DFT results

NaP [P212121] by DFT-r2SCAN → magnetization M 0.00 μB/atom